Computed values

GaIn3O6 in Pm, +1% uniaxial strain along [100] / PET-OMat-S (machine-learned potential) / volume per atom 13.0 Å³/atom
Ga2AlAs3 in P63mc / PET-MAD-S 1.6 (machine-learned potential) / volume per atom 22.9 Å³/atom
orthorhombic ScTaO4 (scandium orthotantalate) in Cmmm / PBEsol / direction-averaged hole mass mh (harmonic mean) 2.115 m_e / modulus of rigidity (Hill average) 95.17 GPa / Hill Young's modulus EH 246.9 GPa / ν_VRH 0.297 / speed of sound (longitudinal, polycrystalline) 6.976 km s⁻¹
rhombohedral Ag3PO3 in R3c / MACE-MPA-0 (machine-learned potential) (remark: without LO-TO splitting) / highest-frequency Γ mode without LO–TO splitting 802 cm^-1
tetragonal Si2GeSn in P-4m2, under biaxial strain of +1.5% in the (001) plane, other dimensions fixed / PBE / total energy per atom referenced to zero strain 4.753 meV atom⁻¹ / mean in-plane normal stress in the tension-positive convention 2.068 GPa
MnFeAsCl in P3m1, at 4 GPa / PBE / magnetic moment 1.25 μB per atom
tetragonal NiAgCu2 in I-4m2, +1.2% uniaxial strain parallel to [110] / EAM (force field) / total energy per atom referenced to zero strain 0.299 meV atom⁻¹ / uniaxial stress (tension positive) 0.550 GPa
rhombohedral ScGaO3 in R3c, (0001) in-plane biaxial strain of -2% / PBEsol / total energy per atom referenced to zero strain 10.54 meV atom⁻¹ / mean in-plane normal stress in the tension-positive convention -8.050 GPa
monoclinic SeS2 (selenium disulphide) in C2, under an applied pressure of 2 GPa / PBE+D3(BJ) / volume per atom 21.3 Å³/atom
orthorhombic Hf2VCN2 in Imm2, (010) in-plane biaxial strain of -3% / r2SCAN (remark: not the ground state; doubtful) / distance from Hf to its farthest first-shell neighbor 2.263 Å / strain perpendicular to the (010) plane 1.508 %
IrNi3Si4 in Pm / PBEsol / average DOS within approximately ±0.2 eV of the Fermi level 0.267 states/eV per atom
rhombohedral Mg4CdSe5 in R3m / r2SCAN / direction-averaged hole mass mh (harmonic mean) 0.524 m_e
orthorhombic LiGe2N3 in Cmc21 / SCAN / CBM effective mass 0.31 m_e
trigonal NaLi2H3 in P-3m1 / PBEsol / volume per atom 9.8 Å³/atom
rhombohedral BiSbSe3 in R3m / LDA (remark: doubtful: it includes the strain energy of another functional's geometry) / ΔHf -0.29 eV atom⁻¹
tetragonal TiYSc2O6 in P4/mmm / MACE-MPA-0 (machine-learned potential) / ΔHf -2.69 eV atom⁻¹